First-principles data

PdTeI (P4_2/mmc, #131), cobalt atom occupying a palladium lattice site (Co_Pd), 1 out of 8 by OFR2 (remark: doubtful: it includes the strain energy of another functional's geometry) => substitution energy E_sub 0.14 eV
Pd4Pt2CoAl2 (Cm, #8) by PET-OMat-S (machine-learned potential) => formation energy from the elements -0.55 eV per atom
delafossite LaCuO2 (R-3m, #166), titanium atom occupying a copper lattice site (Ti_Cu), 1 out of 8 by DFT-HSE06 (remark: doubtful: differences from other cells or methods may come from unequal k-meshes, smearings or other settings) => largest on-site spin moment 1.276 μB
La2Ni3Ga2 (P2_1/m, #11), neutral nickel antisite on the gallium site (Ni_Ga), 28-site supercell by r²SCAN+rVV10 => average DOS within approximately ±0.4 eV of the Fermi level 0.662 states/eV per atom
UOS (P4/nmm, #129) by TASK => magnetic moment 0.67 μ_B/atom
Hf3RhCu2Al3 (P31m, #157) by DFT (LDA) => average DOS within approximately ±0.4 eV of the Fermi level 0.671 states/eV per atom
Ir4Rh2Co2Al7Ga (Cm), middle pair by HISS (remark: doubtful) => average DOS within approximately ±0.4 eV of the Fermi level 0.251 states/eV per atom
MnAu5Al (P4/mmm, #123), neutral vacancy on the manganese sublattice (V_Mn), 28-site supercell by DFT-r2SCAN => average outward relaxation of the first-neighbor shell around the defect -0.028 Å, greatest distance moved by any host atom 0.046 Å